Calculated properties

| formula | space group | case | method | remark | result | experiment |
|---|---|---|---|---|---|---|
| FeB-type HfSi | - | - | r2SCAN meta-GGA | doubtful: it includes the strain energy of another functional's geometry | E_form -0.85 eV/atom | formation enthalpy = -142 kJ/mol (298 K) |
| CoAg | #166 | - | r2SCAN meta-GGA | - | density of electronic states g(E) within roughly 0.2 eV on either side of the Fermi level 0.533 states/eV per atom; average v_F 5.475 10⁵ m/s; spin polarisation of the electronic states near the Fermi level -51.68 %; largest local spin magnetic moment μ_spin 2.014 Bohr magnetons | - |
| HfTiN2 | P4/mmm | - | DFT-LDA | - | cell volume per atom 10.2 Å³/atom | - |
| ordered Ga₀.₅Al₀.₅N | #123 | (001) biaxial strain, ε = -0.8% | DFT (PBEsol) | without LO-TO splitting | top zone-centre optical mode 633 cm-1 | - |